Calculated properties

At the HSE06 level, Os$_{2}$B$_{3}$ (P6$_{3}$/mmc) shows a mean density of states in a window of roughly ±0.2 eV centred on E$_{F}$ of 0.123 states/eV per atom.